NH<sub>2</sub>NH adsorbed on Mo(110) already carrying 8.0 O adatoms per square nanometre, supercell area of 1.12 nm² | rev-vdW-DF2 (remark: this method missed its lab check on clean surfaces) | formation energy relative to NH<sub>3</sub>(g) and H<sub>2</sub>(g) -0.14 eV | ΔΔE_ads vs. clean surface (positive = weaker binding) 0.24 eV
H2O/2OH defect from one additional water molecule in reduced-density a-InGaZnO<sub>4</sub> (5.53 g/cm³), at a site beside a void where it rests at charge 0 as two hydroxyls, with O bonded to Ga at 1.87 Å, Zn at 1.94 Å, and O bonded to Zn at 2.02 Å, Zn at 2.02 Å, In at 2.42 Å, Fermi level at the conduction band minimum, against water vapour | HISS (remark: a learned potential made the glass; not checked against measurements, and a related check on crystals missed; without dispersion; one site in one model) | formation energy in charge state 0 -0.97 eV
oxygen vacancy near the a-ZrO<sub>2</sub>/a-Al<sub>2</sub>O<sub>3</sub> interface, 4.2 Å inside amorphous ZrO<sub>2</sub> from interface 1, site with 3 bonds to Zr, E<sub>F</sub> set at E<sub>V</sub> of amorphous ZrO<sub>2</sub>, exchange with O<sub>2</sub> molecules | r2SCAN meta-GGA (remark: one site in one model; not checked against measurements) | defect formation energy in charge state +1 2.83 eV | defect formation energy in charge state 0 6.42 eV | defect formation energy in charge state -1 10.32 eV
SiCl2N(CH3)2 adsorbed on Co/Si-terminated CoSi2(110) | r2SCAN+rVV10//rev-vdW-DF2 (remark: the same calculation in rev-vdW-DF2 missed its lab check) | formation energy w.r.t. CH<sub>4</sub>(g), NH<sub>3</sub>(g), SiH<sub>4</sub>(g), HCl(g) and H<sub>2</sub>(g) -1.73 eV
CH3CH(CH3)NH adsorbed on Si-terminated NiSi2(111) | optB88-vdW//rev-vdW-DF2 (remark: the same calculation in rev-vdW-DF2 missed its lab check) | formation energy referenced to gas-phase CH<sub>4</sub>, NH<sub>3</sub> and H<sub>2</sub> 0.89 eV
CoH(PF3) adsorbed on Co/Si-terminated CoSi(100) | optB88-vdW//rev-vdW-DF2 (remark: the same calculation in rev-vdW-DF2 missed its lab check) | E<sub>f</sub> (vs. Co(s), HF(g), PH<sub>3</sub>(g), H<sub>2</sub>(g)) -2.95 eV
adsorbed CHC on Si–Ti-terminated C54-TiSi<sub>2</sub>(131) (lattice constants ordered a < b < c) | rev-vdW-DF2 (remark: this method missed its lab check) | formation energy relative to CH<sub>4</sub>(g) and H<sub>2</sub>(g) 2.43 eV
cyclo[CH<sub>2</sub>CH<sub>2</sub>CH<sub>2</sub>CHCHCH]/Mo<sub>5</sub>Si<sub>3</sub>(110) adsorption system (Si-terminated surface) | r2SCAN+rVV10//rev-vdW-DF2 (remark: the same calculation in rev-vdW-DF2 missed its lab check) | formation energy relative to CH<sub>4</sub>(g) and H<sub>2</sub>(g) 5.15 eV
an O vacancy near the interface of amorphous HfO2 on monolayer MoS2, 4.2 Å into the amorphous HfO2 from interface 1, at a site bonded to 3 Hf, Fermi level at the VBM of monolayer MoS2, against O2 molecules | HISS (remark: one site in one model; not checked against measurements) | defect formation energy in charge state +1 3.49 eV | defect formation energy in charge state 0 6.40 eV
SiSiSi on Rh(111) | r2SCAN+rVV10//rev-vdW-DF2 (remark: the same calculation in rev-vdW-DF2 missed its lab check; an adsorbate's atoms are at most weakly bonded to each other; the slab's lower magnetic state isn't used) | formation energy relative to SiH<sub>4</sub>(g) and H<sub>2</sub>(g) -4.34 eV
single-atom Si adsorbate on the Ir(211) facet | r2SCAN+rVV10//rev-vdW-DF2 (remark: the same calculation in rev-vdW-DF2 missed its lab check) | formation energy relative to SiH<sub>4</sub>(g) and H<sub>2</sub>(g) -2.67 eV
CCO on Ru(10-15) | optB88-vdW//rev-vdW-DF2 (remark: the same calculation in rev-vdW-DF2 missed its lab check) | formation energy referenced to gas-phase CH<sub>4</sub>, H<sub>2</sub>O and H<sub>2</sub> 2.15 eV